| formula | case | functional | remark | energy difference from the polar Pca2_1 film, E − E_film(Pca2_1) [meV per formula unit] |
|---|---|---|---|---|
| antipolar orthorhombic Pbca Hf0.5Zr0.5O2 with a scandium cation fraction of 12.5% and a compensating oxygen-vacancy concentration of 3.12% of O sites | epitaxial constraint: polar phase (111), biaxial strain 0%, orientation of lowest energy for this phase, 1 SQS, Hf14Zr14Sc4O62 | r²SCAN+rVV10 | not checked against measurements | -8.5 |